{"formula": "bare Cu(100)", "case": "adsorbed atomic O, coverage 0.99 per nm²", "xc": "r2SCAN on r2SCAN+rVV10 geometries", "work function with the adsorbate [eV]": 4.68}